Computed values

1. Ce2Si7 in Cmmm, No. 65, (110) facet, 17.1-Å-thick slab: HSE work function Φ 4.3 eV